Calculated properties

Calculations on an O atom (bonded to 1 In and 3 Zn at 1.92 to 2.10 Å) in amorphous In-Ga-Zn oxide (In:Ga:Zn = 1:3:6) (defect-free, quenched sample 6) with DFT (r2SCAN) (remark: such values missed their lab check; a learned potential made the glass) yield a quadrupole coupling C_Q of ¹⁷O of 2.80 MHz and a field-gradient asymmetry η of 0.89. With LAK on r2SCAN geometries, we obtain for an O atom (bonded to 3 Ga; 3.87 Å from the defect) at an O vacancy (charge 0; the missing O was bonded to 1 In, 1 Ga and 1 Zn; nearest metals Ga at 1.7 Å, In at 1.8 Å, Zn at 1.9 Å, Ga at 3.7 Å and In at 4.0 Å) in In-Ga-Zn oxide (amorphous, 1:2:1 metal atomic ratio) (remark: such values missed their lab check; a learned potential made the glass) a quadrupole coupling C_Q of ¹⁷O of 4.55 MHz. Calculations on zinc at the coincidence-lattice interface between Cu(111) and the Al-terminated (0001) face of wurtzite-structure AlN (areal solute density 1/0.72 nm⁻², commensurate 13:9 surface cells, θ = 13.9°, ε(AlN) = -2.2%, -2.2%) with RPBE (remark: the same calculation in r2SCAN missed its lab check; an idealized interface, with no sites tried inside the AlN; the conductor would break within itself first) yield a Rice-Wang change in the work of separation per solute atom (negative if embrittling) (solute on the Cu fracture surface) of -0.17 eV. Calculations on the Au_i defect in zircon-type HfSiO4 (in the lowest-energy configuration along its migration path) with hybrid DFT (HSE06) (remark: not checked against measurements) yield a relaxation volume (charge +1, Fermi level at the valence band top) of 14.3 Å³ and a relaxation volume (charge +1, Fermi level at the conduction band bottom) of 18.3 Å³. With PBEsol on HSE06 geometries, we obtain for the (Ga_Zr + N_O) complex in monoclinic ZrO2 (charge +1, spin 1/2, on the O site with 3 Zr at a mean 2.09 Å, about C1 symmetry, nucleus: Zr with 7 O at 2.01 to 2.38 Å and 1 N at 2.95 Å, 2.95 Å from the atom with the most spin) (remark: this charge is never the stable one) a quadrupole coupling eQVzz/h of ⁹¹Zr of -38.7 MHz and a net spin on the atom (in its Voronoi cell) of 0.008 electrons. Calculations on an O atom (bonded to 3 Ga; 1.55 Å from the defect) at interstitial H (charge -1; as a hydroxyl; nearest metals Ga at 2.5 Å, Zn at 2.5 Å, Ga at 2.5 Å, Ga at 2.5 Å and Ga at 2.7 Å) in In-Ga-Zn oxide (amorphous, 1:4:1 metal atomic ratio) with HSE06 on r2SCAN geometries (remark: such values missed their lab check; a learned potential made the glass; metals trap two of the electrons, and in HSE06 such forms are almost never as stable as charge +1; includes a lasting rearrangement of the glass) yield a quadrupole coupling C_Q of ¹⁷O of 4.67 MHz. With PBEsol ΔSCF on r2SCAN+rVV10 geometries, we obtain for a surface Rh atom (bonded to 9 Rh, and to Cl and Mo of the adsorbate; 0.2 Å above the adsorbate-free surface's top heavy atom; one of 2 alike) beside intact adsorbed MoCl5 on bare Rh(111) slab (θ = 1.01 nm⁻²) (remark: its lab check passed, but had no case like this; includes a rearrangement of the slab) a core-level Rh 3d5/2 binding energy (from the Fermi level, calibrated to one measured line) of 307.05 eV and a core-level Rh 3d5/2 binding-energy shift (relative to the substrate's own line) of -0.16 eV. Calculations on the reaction O-H* + Mn(EtCp)2 → O-Mn(EtCp)* + EtCpH (first ligand exchange) on hydroxylated (-111) surface of monoclinic HfO2, bearing 2.3 terminal and 2.3 bridging OH groups per square nanometre (slab model with a 1.31 nm² lateral cell) with RPBE//r2SCAN+rVV10 (remark: not checked against measurements) yield a desorption energy of the gaseous product of -1.07 eV. Calculations on a single copper adatom on Al(111) whose surface layer is a quarter Ge with DFT (PBEsol) (remark: not checked against measurements; the adatom is metastable, as it's lower once it enters or rearranges the surface; the added element's arrangement is assumed) yield a barrier for exchange with a surface atom of 0.095 eV. Calculations on an O vacancy in the interfacial region of orthorhombic Hf0.5Zr0.5O2(100) on amorphous Al2O3 (layer: amorphous Al2O3, distance from interface 2: 3.9 Å, bonded atoms: 3 Al) with TASK (remark: one site in one model; a metastable level in HSE06; not converged with the cell's size; the same calculation in HSE06 missed its lab check) yield a transition level above valence band of orthorhombic Hf0.5Zr0.5O2 (+1/0) of 3.03 eV. Calculations on the (Cd_Ga + Si_Ga) complex in GaN (charge +1, spin 1/2, about C1 symmetry, nucleus: Cd with 4 N at 2.13 to 2.27 Å, part of the defect, 2.27 Å from the atom with the most spin) with PBEsol on HSE06 geometries (remark: the isotropic part lacks core polarization) yield an isotropic ¹¹¹Cd hyperfine coupling a of 136 MHz and an axial ¹¹¹Cd hyperfine coupling b (A∥ = a + 2b) of -28.7 MHz. Calculations on the Bi_Se defect in MgZnSe2 in P-4m2, tetragonal (ordered alloy) with r2SCAN+rVV10 with HSE06 band edges (remark: spin-orbit coupling matters here, and is left out; an unsure finite-size correction; the host's gap may be too narrow; this method missed its lab check) yield a transition level above valence band (+3/+1) of 0.35 eV and a transition level below conduction band (+3/+1) of 2.59 eV. Calculations on a freestanding 2.2 nm thick membrane with (110) surface orientation, made of Os2Al3 in I4/mmm, tetragonal (10-atomic-layer film with current flowing along [1-10] at 300 K) with RPBE on rescaled r2SCAN geometries (remark: not checked against measurements) yield a ballistic conductance per width (Fermi level shifted by -0.2 eV) of 17.0 G₀/nm, a ballistic conductance per width (Fermi level shifted by -0.1 eV) of 15.7 G₀/nm, a ballistic conductance per width (Fermi level shifted by +0.1 eV) of 11.0 G₀/nm and a ballistic conductance per width (Fermi level shifted by +0.2 eV) of 9.73 G₀/nm. With rev-vdW-DF2, we obtain for SiH2CH3* on PF3-precovered Ni-terminated δ-Ni2Si(100) (cell axes ordered b < a < c, 2.9 PF3 per nm²) (slab area 1.05 × 10⁻¹⁴ cm² per cell) (remark: the layer rearranges into a higher form than its reference, and a lower one may exist) a shortest bond from adsorbate Si to surface Ni of 2.26 Å, a shortest bond from adsorbate Si to surface Si of 2.91 Å, a shortest bond from adsorbate H to surface Ni of 1.63 Å, a C-H bond length within the adsorbate of 1.10 Å, a C-Si bond length within the adsorbate of 1.88 Å and a longest Si-H bond length within the adsorbate of 1.67 Å. Calculations on the Fe_Mg defect in MgO (charge -1, spin 3/2, about D2h symmetry, nucleus: Mg with 6 O at 2.01 to 2.11 Å, 4.23 Å from the atom with the most spin, mean of 2 alike) with r2SCAN on HSE06 geometries yield a quadrupole coupling eQVzz/h of ²⁵Mg of -4.81 MHz and a net spin on the atom (in its Voronoi cell) of 0.003 electrons. Calculations on (Na, Ta) co-substituted perovskite CaTiO3 (1 Na on Ca sites and 1 Ta on Ti sites per 8 formula units) (one SQS supercell relaxed to zero stress, P1 symmetry, a_pc ≤ b_pc ≤ c_pc, monodomain, fixed-strain response at T = 0 K) with DFT (LDA) (remark: the same calculation in r2SCAN+rVV10 missed its lab check; the perovskite cell's tilts and polarity may come from its cation order; the cell is polar, so this may be a frozen ferroelectric's response; r2SCAN+rVV10 overestimates undoped CaTiO3's permittivity) yield a permittivity between fields of ±1 MV/cm (along b) of 132, a polarization induced by 1 MV/cm (along b, in the stiffer sense) of 11.43 μC/cm², an energy density stored at 1 MV/cm (along b, in the stiffer sense) of 4.58 J/cm³, a polarization induced by 1 MV/cm (along b, in the softer sense) of 11.82 μC/cm² and an energy density stored at 1 MV/cm (along b, in the softer sense) of 4.74 J/cm³.